PET-OMAD-S+D3(BJ) (machine-learned potential) predicts that GeSiC₂ (#187) (+1% uniaxial strain parallel to [11̄00]) has an energy relative to the unstrained structure of 1.652 meV atom⁻¹ and a uniaxial stress (tension positive) of 3.971 GPa.
HSE predicts that LiScSSe (#156) has an enthalpy of formation of -1.86 eV atom⁻¹.
DD-r²SCANH predicts that dehydroxylated pyrophyllite (Al2Si4O11) (P-1) (+1.5% uniaxial strain along [010], other dimensions held) has a calculated lowest direct bandgap of 8.789 eV.
HSE gives In₂GaAl₂P₅ (#119) (shear strain of +1.5% between the [110] and [001] directions) a calculated electronic band gap of 2.19 eV.